DFT results

* Pd2Ni [Immm]: PBEsol Poisson's ratio ν$_{H}$ in the Hill approximation 0.348, longitudinal wave speed c$_{L}$ in a polycrystal 5.150 km/s, transverse acoustic velocity v$_{T}$ in polycrystalline form 2.484 km/s, Debye temperature from elastic constants 350.6 K
* Ni3PdAu2Zn2 [Fmmm]: PBEsol Poisson's ratio ν$_{H}$ in the Hill approximation 0.349, longitudinal wave speed c$_{L}$ in a polycrystal 4.559 km/s, transverse acoustic velocity v$_{T}$ in polycrystalline form 2.194 km/s, Debye temperature from elastic constants 310.3 K
* YbPt$_{3}$ [Pm$\bar{3}$m, cubic]: PBEsol Poisson's ratio ν$_{H}$ in the Hill approximation 0.323, longitudinal wave speed c$_{L}$ in a polycrystal 3.941 km/s, transverse acoustic velocity v$_{T}$ in polycrystalline form 2.014 km/s, Debye temperature from elastic constants 264.1 K
* Co$_{4}$Ni$_{3}$Pt$_{3}$ [Cmmm, orthorhombic]: PBEsol (remark: doubtful: it relaxed to a cell whose proportions differ from the given one's by over 8%) Poisson's ratio ν$_{H}$ in the Hill approximation 0.302, longitudinal wave speed c$_{L}$ in a polycrystal 5.318 km/s, transverse acoustic velocity v$_{T}$ in polycrystalline form 2.830 km/s, Debye temperature from elastic constants 411.8 K
* RhAg$_{7}$ [Fm$\bar{3}$m, cubic]: HSE06 Poisson's ratio ν$_{H}$ in the Hill approximation 0.361
* Be3Mn4Si3O12Se [P-43n]: r2SCAN (remark: not the ground state) Poisson's ratio ν$_{H}$ in the Hill approximation 0.335, longitudinal wave speed c$_{L}$ in a polycrystal 7.330 km/s, transverse acoustic velocity v$_{T}$ in polycrystalline form 3.651 km/s, Debye temperature from elastic constants 524.5 K
* Pd$_{7}$Te [Fm$\bar{3}$m, cubic]: PBEsol Poisson's ratio ν$_{H}$ in the Hill approximation 0.406
* Ba$_{3}$AlO [Pm$\bar{3}$m, cubic]: HSE06 Poisson's ratio ν$_{H}$ in the Hill approximation 0.309, longitudinal wave speed c$_{L}$ in a polycrystal 3.412 km/s, transverse acoustic velocity v$_{T}$ in polycrystalline form 1.792 km/s, Debye temperature from elastic constants 186.5 K
* Zr3InB [Pm-3m]: HSE06 Poisson's ratio ν$_{H}$ in the Hill approximation 0.203
* LaYPdCu [F$\bar{4}$3m, cubic]: PBEsol Poisson's ratio ν$_{H}$ in the Hill approximation 0.369, longitudinal wave speed c$_{L}$ in a polycrystal 3.794 km/s, transverse acoustic velocity v$_{T}$ in polycrystalline form 1.730 km/s, Debye temperature from elastic constants 207.0 K
* NaBaHgBi [F$\bar{4}$3m, cubic]: PBEsol Poisson's ratio ν$_{H}$ in the Hill approximation 0.312, longitudinal wave speed c$_{L}$ in a polycrystal 2.425 km/s, transverse acoustic velocity v$_{T}$ in polycrystalline form 1.267 km/s, Debye temperature from elastic constants 132.8 K
* AgSbH$_{6}$ [Fm$\bar{3}$m, cubic]: SevenNet-0 (machine-learned potential) Poisson's ratio ν$_{H}$ in the Hill approximation 0.431, longitudinal wave speed c$_{L}$ in a polycrystal 5.432 km/s, transverse acoustic velocity v$_{T}$ in polycrystalline form 1.889 km/s, Debye temperature from elastic constants 284.8 K
* SrTiF$_{6}$ (strontium hexafluorotitanate) [Fm$\bar{3}$m, cubic]: PBEsol Poisson's ratio ν$_{H}$ in the Hill approximation 0.332
* cubic Ga4Mn3YO12 [No. 204]: HSE06 (remark: not the ground state) Poisson's ratio ν$_{H}$ in the Hill approximation 0.286, longitudinal wave speed c$_{L}$ in a polycrystal 7.798 km/s, transverse acoustic velocity v$_{T}$ in polycrystalline form 4.272 km/s, Debye temperature from elastic constants 660.1 K
* V$_{6}$CoRh [Pm$\bar{3}$, cubic]: r2SCAN Poisson's ratio ν$_{H}$ in the Hill approximation 0.283, longitudinal wave speed c$_{L}$ in a polycrystal 7.142 km/s, transverse acoustic velocity v$_{T}$ in polycrystalline form 3.926 km/s, Debye temperature from elastic constants 556.1 K
* Mn$_{4}$Al$_{3}$GaGe$_{4}$ [I4mm, tetragonal]: r2SCAN Poisson's ratio ν$_{H}$ in the Hill approximation 0.222, longitudinal wave speed c$_{L}$ in a polycrystal 5.708 km/s, transverse acoustic velocity v$_{T}$ in polycrystalline form 3.413 km/s, Debye temperature from elastic constants 457.0 K
* ZrNiCu$_{4}$ [F$\bar{4}$3m, cubic]: PBEsol Poisson's ratio ν$_{H}$ in the Hill approximation 0.325
* Cu$_{2}$Co$_{2}$Cl$_{6}$IBr [P1, triclinic]: PBEsol Poisson's ratio ν$_{H}$ in the Hill approximation 0.194, longitudinal wave speed c$_{L}$ in a polycrystal 1.989 km/s, transverse acoustic velocity v$_{T}$ in polycrystalline form 1.225 km/s, Debye temperature from elastic constants 135.5 K
* Sr$_{3}$Pt$_{4}$Zn$_{4}$ [I$\bar{4}$3m, cubic]: HSE06 Poisson's ratio ν$_{H}$ in the Hill approximation 0.365
* SrRhAs [P213]: PBEsol Poisson's ratio ν$_{H}$ in the Hill approximation 0.400, longitudinal wave speed c$_{L}$ in a polycrystal 4.061 km/s, transverse acoustic velocity v$_{T}$ in polycrystalline form 1.655 km/s, Debye temperature from elastic constants 197.0 K
* InFe$_{3}$Ir$_{4}$O$_{14}$ [R$\bar{3}$m, rhombohedral]: PBEsol (remark: not the ground state) Poisson's ratio ν$_{H}$ in the Hill approximation 0.307, longitudinal wave speed c$_{L}$ in a polycrystal 5.769 km/s, transverse acoustic velocity v$_{T}$ in polycrystalline form 3.046 km/s, Debye temperature from elastic constants 461.9 K
* Ba$_{4}$As$_{2}$Se [Fd$\bar{3}$m, cubic]: PET-OMat-S+D3(BJ) (machine-learned potential) Poisson's ratio ν$_{H}$ in the Hill approximation 0.439
* HfTiZr2Co2Si4 [C222]: r2SCAN Poisson's ratio ν$_{H}$ in the Hill approximation 0.334, longitudinal wave speed c$_{L}$ in a polycrystal 5.730 km/s, transverse acoustic velocity v$_{T}$ in polycrystalline form 2.864 km/s, Debye temperature from elastic constants 379.5 K
* Fe$_{4}$PdPtB$_{4}$ [P4/m, tetragonal]: r2SCAN Poisson's ratio ν$_{H}$ in the Hill approximation 0.288, longitudinal wave speed c$_{L}$ in a polycrystal 6.096 km/s, transverse acoustic velocity v$_{T}$ in polycrystalline form 3.327 km/s, Debye temperature from elastic constants 515.1 K
* Li$_{4}$SiGeS$_{6}$ [Cm, monoclinic]: PBEsol Poisson's ratio ν$_{H}$ in the Hill approximation 0.381, longitudinal wave speed c$_{L}$ in a polycrystal 4.865 km/s, transverse acoustic velocity v$_{T}$ in polycrystalline form 2.136 km/s, Debye temperature from elastic constants 266.3 K
* FeSi-type PtAl: PBEsol Poisson's ratio ν$_{H}$ in the Hill approximation 0.324, longitudinal wave speed c$_{L}$ in a polycrystal 4.928 km/s, transverse acoustic velocity v$_{T}$ in polycrystalline form 2.515 km/s, Debye temperature from elastic constants 344.6 K
* Rh$_{4}$InSe$_{8}$ [F$\bar{4}$3m, cubic]: PBEsol Poisson's ratio ν$_{H}$ in the Hill approximation 0.412
* Rh$_{6}$NiPt [Cmmm, orthorhombic]: r2SCAN Poisson's ratio ν$_{H}$ in the Hill approximation 0.277, longitudinal wave speed c$_{L}$ in a polycrystal 5.836 km/s, transverse acoustic velocity v$_{T}$ in polycrystalline form 3.242 km/s, Debye temperature from elastic constants 450.0 K
* Mn3Re3Cd2Ge4 [Cmmm]: PBEsol Poisson's ratio ν$_{H}$ in the Hill approximation 0.278, longitudinal wave speed c$_{L}$ in a polycrystal 4.920 km/s, transverse acoustic velocity v$_{T}$ in polycrystalline form 2.731 km/s, Debye temperature from elastic constants 353.4 K
* Ti$_{2}$Co$_{3}$IrPt$_{2}$ [C2/m, monoclinic]: r2SCAN (remark: doubtful) Poisson's ratio ν$_{H}$ in the Hill approximation 0.283, longitudinal wave speed c$_{L}$ in a polycrystal 5.344 km/s, transverse acoustic velocity v$_{T}$ in polycrystalline form 2.937 km/s, Debye temperature from elastic constants 409.4 K
* Cs3CoH6 [Fm-3m]: PBEsol Poisson's ratio ν$_{H}$ in the Hill approximation 0.260, longitudinal wave speed c$_{L}$ in a polycrystal 3.023 km/s, transverse acoustic velocity v$_{T}$ in polycrystalline form 1.722 km/s, Debye temperature from elastic constants 222.3 K
* cubic WFr2Br6 [No. 225]: PBEsol Poisson's ratio ν$_{H}$ in the Hill approximation 0.282, longitudinal wave speed c$_{L}$ in a polycrystal 1.800 km/s, transverse acoustic velocity v$_{T}$ in polycrystalline form 0.992 km/s, Debye temperature from elastic constants 101.7 K